Simulation summary

trigonal Sr$_{2}$CoZnO$_{2}$Se$_{2}$ in P3m1, -0.5% axial strain in the [11-20] direction | CHGNet 0.3.0+D3(BJ) (machine-learned potential) (remark: not the ground state) | lowest optical phonon at the zone centre (negative if imaginary): 51.54 cm⁻¹
cubic Fe$_{2}$TaGe in Fm-3m | DFT-PBEsol | calculated band gap: 0.00 eV
tetragonal TiRhPtIn in I-4m2 | r2SCAN+SOC | volume: 15.8 Å³ per atom
orthorhombic Si$_{2}$Ge$_{3}$C in Imm2 | DFT (LDA) | formation energy: 0.32 eV per atom
monoclinic BeZn$_{3}$Te$_{3}$S in Cm | DFT (r2SCAN) | volume: 24.5 Å³ per atom
trigonal Cd$_{4}$Zn$_{2}$Se$_{5}$Te in P3m1, at 0.5 GPa | HISS+SOC | calculated smallest direct gap: 0.779 eV
monoclinic PbSiC in Cm | GAM | density of states within about 0.2 eV of the Fermi level: 0.331 states/eV per atom
rhombohedral CdAlSbTe in R3m | PET-OMAD-S (machine-learned potential) | volume: 31.4 Å³ per atom
rhombohedral In$_{3}$AlN$_{4}$ in R3m | DFT-PBEsol (remark: without LO-TO splitting) | highest zone-center phonon: 736 cm⁻¹
tetragonal Ni$_{4}$Mg$_{2}$In$_{5}$Sn in P-42m | vdW-DF-cx | formation energy: -0.14 eV per atom
monoclinic YScAl$_{2}$N$_{4}$ in P2/m, +3.6% (001) biaxial strain | SCAN | calculated smallest direct gap: 1.224 eV
MgCdSSe in P3m1 | DFT-PBEsol | volume: 25.3 Å³ per atom